Calculated properties

Crystal	Space group	measured	Theory	Result
CsI	P63/mmc	CsI (Pm-3m): density 4.51 g/cm³ (298 K, unactivated)	r2SCAN meta-GGA	crystallographic density Dx 2.922 g/cc; ⟨dNN⟩ 3.833 Å; a 6.639 Å; c-axis length 7.738 Å; minimum Cs–neighbor distance d_min 3.833 Å
KMgZnBO3Br2	R3	-	r2SCAN meta-GGA	crystallographic density Dx 2.812 g/cc; ⟨dNN⟩ 1.956 Å; a 4.966 Å; c-axis length 28.81 Å; mean separation ⟨d⟩ between zinc and its 3 closest neighbors 1.954 Å; mean separation ⟨d⟩ between magnesium and its 3 closest neighbors 1.942 Å
Y2BiSbSe6	Pm	-	r2SCAN meta-GGA	crystallographic density Dx 6.006 g/cc; ⟨dNN⟩ 2.787 Å; a 7.802 Å; b lattice parameter 4.201 Å; c-axis length 8.300 Å; lattice angle β of the conventional cell 93.30 deg
ordered Ba0.75Ca0.25PAs	Cm	-	DFT (PBEsol)	crystallographic density Dx 4.850 g/cc; ⟨dNN⟩ 2.612 Å; a 9.709 Å; b lattice parameter 7.565 Å; c-axis length 9.026 Å; lattice angle β of the conventional cell 115.2 deg
IrAgCu2Al4	Cmm2	-	r2SCAN meta-GGA	crystallographic density Dx 7.962 g/cc; ⟨dNN⟩ 2.582 Å; a 5.382 Å; b lattice parameter 7.801 Å; c-axis length 5.316 Å; mean distance d_avg of the 14 nearest atoms from the Ag site 2.838 Å
Li2GeF6	P-31m	-	r2SCAN meta-GGA	crystallographic density Dx 3.876 g/cc; ⟨dNN⟩ 1.855 Å; a 4.776 Å; c-axis length 4.348 Å; mean distance d_avg of the 6 nearest atoms from the Ge site 1.814 Å
ZnSc2Hf	P4/mmm	-	r2SCAN meta-GGA	crystallographic density Dx 6.627 g/cc; ⟨dNN⟩ 2.979 Å; a 3.211 Å; c-axis length 8.112 Å; mean distance d_avg of the 12 nearest atoms from the Zn site 3.010 Å
ordered K0.5Na0.5MgGe2O5F	C2/m	-	r2SCAN meta-GGA	crystallographic density Dx 3.708 g/cc; ⟨dNN⟩ 1.873 Å; a 5.481 Å; b lattice parameter 9.368 Å; c-axis length 10.67 Å; lattice angle β of the conventional cell 101.6 deg